Formula	Symmetry	Functional	Minimum first-shell distance around N [Å]	Largest N–ligand distance in the first coordination shell [Å]
C10H8I2N2Pt	C2/c	r²SCAN+D3(BJ)	1.342	1.361
β-Y2NCl3	C2/m	r2SCAN	2.235	2.290
C5H8F4N2O	C2/c	r²SCAN+D3(BJ)	1.410	1.464